Compound  Symmetry  Case  Functional  Remark  Result
InGaZnO4  P2/m  Se on O's site, Ga and Zn ordered in rows, charge +2, on the O site with 2 Ga at 1.90 Å and 2 Zn at 1.99 to 2.34 Å  DFT (r2SCAN)  such values missed their lab check  initial-state O 1s core-level binding energy shift relative to the pristine crystal for an atom 1.8 Å from the defect center 2.06 eV; initial-state EB(defective) − EB(pristine) for O 1s, averaged over 2 atoms 2.9 Å from the defect center 0.47 eV; initial-state O 1s core-level binding-energy shift relative to the perfect crystal, averaged over 2 atoms 3.1 Å from the defect center (3rd highest value among 3 site types at that distance) 0.49 eV; mean initial-state O 1s binding energy shift from the pristine crystal for 2 atoms at 3.1 Å from the defect centre, 2nd highest in value of 3 inequivalent sets there 0.86 eV; initial-state O 1s core-level binding-energy shift relative to the perfect crystal (single atom 3.1 Å from the defect center, highest value among 3 inequivalent sites at that distance) 1.30 eV; initial-state O 1s core-level binding energy shift relative to the pristine crystal for an atom 3.4 Å from the defect center 0.59 eV
gas-phase dissociative electron attachment e⁻ + RuCp(dmpd) → Ru(dmpd)⁻ + Cp  -  dmpd: 2,4-dimethylpentadienyl  B2GP-PLYP-D3(BJ)//ωB97X-D3(BJ)  not checked against measurements  thermochemical onset at 0 K 5.12 eV